We ran DFT-PBEsol on monoclinic AlGaInN$_3$ in P2$_1$ and found that its mean electron mass is 0.18 m_e.
When a 2D sheet of rhombohedral GeCrTe$_3$ in R$\bar{3}$ (1 layer) is calculated with r2SCAN+D3(BJ), the mean electron mass is 0.34 m_e.
We ran DFT-PBEsol on monoclinic Sn$_2$CdZn$_3$O$_8$ in Pm and found that its mean electron mass is 0.16 m_e.
We ran DFT-r2SCAN on cubic Cd$_2$RbCsBr$_6$ in Fm$\bar{3}$m and found that its mean electron mass is 0.19 m_e.
When tetragonal WMoBa$_2$O$_8$ in I$\bar{4}$ is calculated with LDA+U, the mean electron mass is 1.84 m_e.
When rhombohedral Mg$_3$P$_2$O$_8$ in R$\bar{3}$m is calculated with DFT-PBEsol, the mean electron mass is 0.42 m_e.
We ran DFT-r2SCAN on a 2D sheet of Ga$_2$Al$_4$Se$_3$S$_3$ (remark: doubtful) and found that its mean electron mass is 0.54 m_e.
When cubic NbTaLi$_2$O$_6$ in Fm$\bar{3}$m is calculated with DFT-PBEsol (remark: doubtful), the mean electron mass is 0.39 m_e.